Calculated properties

a bilayer of GaSe-type Ga2SSe (S-Ga-Ga-Se from the bottom) on PtSe2 in AbC AbbA stacking (sites lettered from the bottom, anions in capitals, strained to a common lattice) was studied in rev-vdW-DF2 (remark: not checked against measurements), where its valence band maximum relative to the vacuum above equals -5.320 eV and its conduction band minimum relative to the vacuum above equals -4.120 eV.

AbbA/CaB-stacked PtSSe over GaS (S, Pt and Se planes from the bottom up) (sites lettered from the bottom, anions in capitals, strained to a common lattice) was studied in LDA (remark: not checked against measurements), where its valence band maximum relative to the vacuum above equals -5.303 eV and its conduction band minimum relative to the vacuum above equals -4.296 eV.

a parallel bilayer of CdI2-type ZnBr2 on ZrS2 in AbC AbC stacking (sites lettered from the bottom, anions in capitals, strained to a common lattice) was studied in HSE06 on r²SCAN+rVV10 geometries (remark: not checked against measurements), where its valence band maximum relative to the vacuum above (at Γ) equals -7.094 eV, its share of the valence band maximum on layer 1 from the bottom equals 100 %, its share of the valence band maximum on layer 2 from the bottom equals 0.00 %, its conduction band minimum relative to the vacuum above (at M) equals -5.013 eV, its share of the conduction band minimum on layer 1 from the bottom equals 100 % and its share of the conduction band minimum on layer 2 from the bottom equals 0.00 %.

AlInS₃ quintuple layer of α-In₂Se₃ type (S-In-S-Al-S from the top) (the polar form is the one with its fourfold metal below, in the reversed form with its fourfold metal above, on the polar form's lattice) was studied in r2SCAN (remark: not checked against measurements), where its valence band maximum relative to the vacuum above equals -5.776 eV and its conduction band minimum relative to the vacuum above equals -3.714 eV.

a bilayer of GaSe-type GaInSe2 (Se-Ga-In-Se from the bottom) in AbbA BccB stacking (sites lettered from the bottom, anions in capitals) was studied in LDA (remark: not checked against measurements), where its valence band maximum relative to the vacuum above equals -5.933 eV and its conduction band minimum relative to the vacuum above equals -4.894 eV.

a heterobilayer with HfSe₂ on top of polar CuBiP₂Se₆ (√3×√3 on 1×1 cells, rotated by 30°, the polar layer strained to fit, the polar layer's dipole towards HfSe2, which lies on its side with the Cu) was studied in optB86b-vdW (remark: not checked against measurements), where its valence band maximum relative to the vacuum above equals -5.599 eV and its conduction band minimum relative to the vacuum above equals -5.143 eV.

a bilayer of SnSSe (S-Sn-Se from the bottom) on SnSe₂ in AbC AcB stacking (sites lettered from the bottom, anions in capitals, strained to a common lattice) was studied in rev-vdW-DF2 with spin-orbit coupling (remark: not checked against measurements), where its valence band maximum relative to the vacuum above (at Γ) equals -5.742 eV, its share of the valence band maximum on layer 1 from the bottom equals 100 %, its share of the valence band maximum on layer 2 from the bottom equals 0.00 %, its conduction band minimum relative to the vacuum above (at M) equals -5.388 eV, its share of the conduction band minimum on layer 1 from the bottom equals 13 % and its share of the conduction band minimum on layer 2 from the bottom equals 87 %.

a bilayer of MoSiGeN4 (N-Si-N-Mo-N-Ge-N from the bottom) in AbBcBbA CaAbAaC stacking (sites lettered from the bottom, anions in capitals) was studied in LDA (remark: not checked against measurements), where its valence band maximum relative to the vacuum above equals -5.900 eV and its conduction band minimum relative to the vacuum above equals -5.238 eV.